First-principles data

Within PBEsol+SOC, ordered Mo0.75W0.25O2 in Pm-3m, no. 221 (remark: doubtful: it includes the strain energy of another functional's geometry) is found to have a mixing energy relative to MoO2 and WO2 in the Fm-3m structure of -5.934 meV/atom.